Calculated properties

| formula | symmetry | case | functional | result |
|---|---|---|---|---|
| PbZrBr6 | P312 | sheet, 2 layers | DFT (LDA) | valence band maximum below the vacuum level 7.12 eV |
| monoclinic In₃GaAl₄P₆As₂ | Pm | - | DFT-PBEsol | hole effective mass mh* harmonically averaged over directions 0.233 mₑ; energy of mixing ΔE_mix (reference states: Ga₂Al₂P₃As and In₂Al₂P₃As, both in space group Pm) 8.840 meV per atom |
| orthorhombic ordered Ta₀.₂₅Nb₀.₇₅N | Imm2 | (100) face, film thickness 4.4 Å | DFT (r2SCAN) | vacuum work function 3.96 eV |
| FeB-type HfSi | Pnma | (001) surface, 7.8 Å film | DFT-PBEsol | DOS near EF (about ±0.2 eV) 0.791 states/eV per atom |